DFT results

Within SG4, ZrCoSi (zirconium cobalt silicide) (P4/nmm) is found to have an electronic DOS in a window of about ±0.4 eV centered on the Fermi energy of 0.732 states/eV per atom.
La2HfRh4Ge3 (P-4m2) was studied in r²SCAN, where its electronic DOS in a window of about ±0.4 eV centered on the Fermi energy equals 0.547 states/eV per atom.
Within SCAN+rVV10, a neutral missing Ta atom (v$_\text{Ta}$) in TaRh$_2$Ni intermetallic (I4/mmm) (32-atom cell) is found to have an electronic DOS in a window of about ±0.4 eV centered on the Fermi energy of 1.086 states/eV per atom.
Within r2SCAN-L, Al replacing Sn (Al$_\text{Sn}$) in AuInSn intermetallic (P4$_2$/mmc) (1 in 8) is found to have an electronic DOS in a window of about ±0.4 eV centered on the Fermi energy of 0.360 states/eV per atom.
Within GGA-PBEsol, a neutral Sr-on-Mg antisite (5-fold site) in Sr2Mg3GaSn4 (P-4m2) (30-atom cell) is found to have an electronic DOS in a window of about ±0.4 eV centered on the Fermi energy of 0.297 states/eV per atom.
Within HSE, Ni replacing Pt (Ni$_\text{Pt}$) (next to 6 Y) in Y$_6$Pt$_{13}$Ga$_4$ intermetallic (Im-3m) (1 in 26) is found to have an electronic DOS in a window of about ±0.4 eV centered on the Fermi energy of 0.297 states/eV per atom.
Nb$_2$Pd$_3$ intermetallic (Fmmm) was studied in r²SCAN, where its electronic DOS in a window of about ±0.4 eV centered on the Fermi energy equals 0.707 states/eV per atom.
Ge replacing B (Ge$_\text{B}$) (site 1 of 4) in Al$_3$B$_4$N$_6$As (R3m) (25% Ge) was studied in SOGGA11, where its electronic DOS in a window of about ±0.4 eV centered on the Fermi energy equals 0.168 states/eV per atom.
Within r²SCAN, Hf replacing Bi (Hf$_\text{Bi}$) in anti-ThCr2Si2-type La$_2$BiO$_2$ (20% Hf) is found to have an electronic DOS in a window of about ±0.4 eV centered on the Fermi energy of 0.133 states/eV per atom.
A neutral missing Br atom (v$_\text{Br}$) (site 2 of 4) in a sheet of Nb$_3$Br$_8$ (triniobium octabromide) (33-atom cell) was studied in r²SCAN, where its electronic DOS in a window of about ±0.4 eV centered on the Fermi energy equals 0.309 states/eV per atom.
Fe replacing Co (Fe$_\text{Co}$) (next to 9 Co and 3 Ru) in Ru$_2$Co$_5$Ni$_3$ intermetallic (P3m1) (20% Fe) was studied in r²SCAN, where its electronic DOS in a window of about ±0.4 eV centered on the Fermi energy equals 0.977 states/eV per atom, its spin polarisation in the vicinity of the Fermi level equals -37.80 % and its maximum site-projected spin moment equals 2.763 Bohr magnetons.
Within r²SCAN, Cu3BiO4 (Pm-3n) is found to have an electronic DOS in a window of about ±0.4 eV centered on the Fermi energy of 0.410 states/eV per atom.
Sc$_6$RuCo intermetallic (I4/mmm) was studied in vdW-DF2, where its electronic DOS in a window of about ±0.4 eV centered on the Fermi energy equals 1.317 states/eV per atom and its maximum site-projected spin moment equals 0.000 Bohr magnetons.
Within HSE03, MoN (molybdenum mononitride) (P3m1) is found to have an electronic DOS in a window of about ±0.4 eV centered on the Fermi energy of 0.477 states/eV per atom.
A neutral missing Ge atom (v$_\text{Ge}$) in Sr$_3$NiAl$_3$Ge$_2$ (strontium nickel aluminum germanide) (P31m) (27-atom cell) was studied in AM05, where its electronic DOS in a window of about ±0.4 eV centered on the Fermi energy equals 0.445 states/eV per atom.
Sr$_5$CaZn$_4$Ga$_2$ intermetallic (P3m1) was studied in AM05, where its electronic DOS in a window of about ±0.4 eV centered on the Fermi energy equals 0.595 states/eV per atom.
Ti$_3$Ru intermetallic (P4/mmm) was studied in HSE, where its electronic DOS in a window of about ±0.4 eV centered on the Fermi energy equals 0.809 states/eV per atom.
Within HSE, Zn replacing In (Zn$_\text{In}$) in Au$_3$InBi$_2$ intermetallic (C2/m) (1 in 6) (remark: doubtful) is found to have an electronic DOS in a window of about ±0.4 eV centered on the Fermi energy of 0.285 states/eV per atom.
Within N12, LiIrPb$_2$O$_6$ (lithium iridium lead oxide) (R3) is found to have an electronic DOS in a window of about ±0.4 eV centered on the Fermi energy of 0.393 states/eV per atom.
A neutral P-on-In antisite (next to 1 P and 4 Sb) in In2PSb (P-1) (36-atom cell) was studied in GAM, where its electronic DOS in a window of about ±0.4 eV centered on the Fermi energy equals 0.285 states/eV per atom.
O substituting for F in HfTiF6 (Fm-3m) (1 in 24) was studied in r²SCAN (remark: doubtful: the run may have ended in a false, metastable or unconverged electronic or spin state), where its electronic DOS in a window of about ±0.4 eV centered on the Fermi energy equals 0.266 states/eV per atom and its maximum site-projected spin moment equals 1.396 Bohr magnetons.
Within GGA-PBEsol, a neutral La-on-Mn antisite (La$_\text{Mn}$) in LaMnIn$_5$ intermetallic (P4/mmm) (28-atom cell) is found to have an electronic DOS in a window of about ±0.4 eV centered on the Fermi energy of 0.623 states/eV per atom, a spin polarisation in the vicinity of the Fermi level of -13.79 %, a net spin magnetization integrated over the cell of 7.645 Bohr magnetons and a maximum site-projected spin moment of 2.916 Bohr magnetons.
Vanadium replacing W in Nb$_5$WC$_3$ (niobium tungsten carbide) (P3m1) (1 in 4) was studied in GGA-PBEsol, where its electronic DOS in a window of about ±0.4 eV centered on the Fermi energy equals 0.466 states/eV per atom.
Within r2SCAN+SOC, Zr substituting for Co in C15 NbCo2 (Fd-3m) (6.25% Zr) is found to have an electronic DOS in a window of about ±0.4 eV centered on the Fermi energy of 1.374 states/eV per atom.